α-AlF3(01-12) carrying one AlF3 adspecies, ligand transfer F* + SnCl4 → Cl* + SnFCl3, which hands Cl to the added Al atom (originally bonded to 5 F), 1.92 nm² surface cell / r2SCAN+rVV10 / Cl-Al separation at the saddle point (bond formed in the reaction): 2.14 Å / Sn-F separation at the saddle point (bond formed in the reaction): 1.96 Å / r(Sn-Cl) at the TS, bond broken: 3.00 Å / r(F-Al) at the TS, bond broken: 2.26 Å / lower-bound estimate of the imaginary harmonic frequency at the transition state: 49 1/cm